A substitutional zinc impurity at the carbon site (Zn_C) in W2C (P-31m) (most stable of the symmetry-inequivalent sites) was studied in r²SCAN (remark: not checked against measurements), where its heat of solution of zinc (references: bulk Zn, diamond-phase carbon) equals 4.32 eV.

Sc_i in a-SiN:H ([H] = 20 at.%) (charge state q = +3, electron chemical potential at midgap, average over the cells' most stable sites) was studied in r2SCAN+rVV10 on r2SCAN geometries (remark: not checked against measurements; the glass is a bond-switching model), where its E_sol vs. bulk Sc equals 0.63 eV and its solution energy with a gas-phase Sc atom as reference equals -3.57 eV.

Within RPBE on rescaled r2SCAN geometries, interstitial P in Mo3Al (Pm-3n) (most stable site, P next to 3 Mo and 2 Al, host Mo displaced off the lattice sites, P taken from PH3 with release of H2) (remark: not checked against measurements) is found to have an energy of solution ΔE_sol (ZPE not included) of 4.17 eV and a heat of solution with the ZPE correction calculated in r2SCAN of 4.02 eV.

A substitutional silicon impurity at the aluminum site (Si_Al) in Ru2Al3 (I4/mmm) (most favorable crystallographically distinct site, rich conditions limited only by the pure elements or spontaneous vacancies, no other intermetallics or compounds included) was studied in RPBE on r2SCAN geometries (remark: not checked against measurements), where its solution energy of Si under Ru-rich conditions, relative to bulk Si equals -1.33 eV and its solution energy of Si under Al-rich conditions, relative to bulk Si equals -0.21 eV.

Within r²SCAN, a substitutional bismuth impurity at the nitrogen site (Bi_N) in TaN (P-62m) (remark: not checked against measurements; may not be converged with the cell's size) is found to have a solution energy of Bi relative to bulk Bi and N2 of 13.36 eV.

Within r2SCAN on r2SCAN+rVV10 geometries, one NH3 molecule in GeSe2 glass (lowest-energy solute site in one amorphous cell, centred 3.22 Å from the nearest atom of the solute-free host, minimum solute–host separation r(N–Ge) = 2.15 Å) (remark: not checked against measurements; a learned potential made the glass; bonds of the glass change) is found to have an incorporation energy relative to the isolated gas species (negative if bound) of -0.57 eV.

Within RPBE on r2SCAN geometries, rhenium at a substitutional site (Re_Hf) in Hf (P63/mmc) (remark: not checked against measurements) is found to have an E_sol(Re) vs. bulk Re of 0.85 eV.

One CH4 molecule in GeS2 glass (lowest-energy solute site in one amorphous cell, centred 3.77 Å from the nearest atom of the solute-free host, minimum solute–host separation r(H–S) = 3.24 Å) was studied in PBE0-D3(BJ) on r2SCAN+rVV10 geometries (remark: not checked against measurements; a learned potential made the glass), where its incorporation energy relative to the isolated gas species (negative if bound) equals -0.35 eV.

A substitutional potassium impurity at the hafnium site (K_Hf) in HfN (Fm-3m) (element-rich limits at μi = μi(pure element) or where a vacancy formation energy reaches zero, other compounds neglected) was studied in r²SCAN (remark: not checked against measurements), where its solution energy of K under Hf-rich conditions, relative to bulk K equals 3.24 eV and its solution energy of K under N-rich conditions, relative to bulk K equals 2.35 eV.

Ni on Ti's site in TiSi2 (Cmcm) was studied in RPBE on r2SCAN geometries (remark: not checked against measurements), where its Ni impurity formation energy, referenced to bulk Ni and bulk Ti equals 2.23 eV.

Within PBEsol on rescaled r2SCAN geometries, chlorine in an interstitial position (Cl_i) in Ni3Si (Pm-3m) (ground-state site, Cl source gas: Cl2) (remark: not checked against measurements; the small cell strains the interstitial, raising its energy) is found to have an energy of solution ΔE_sol (ZPE not included) of 6.20 eV and a heat of solution with the ZPE correction calculated in r2SCAN of 6.25 eV.

A substitutional niobium impurity at the iridium site (Nb_Ir) in IrSi (Pnma) (element-rich limits at μi = μi(pure element) or where a vacancy formation energy reaches zero, other compounds neglected) was studied in PBEsol on r2SCAN geometries (remark: not checked against measurements), where its solution energy of Nb under Ir-rich conditions, relative to bulk Nb equals 0.84 eV and its solution energy of Nb under Si-rich conditions, relative to bulk Nb equals -0.61 eV.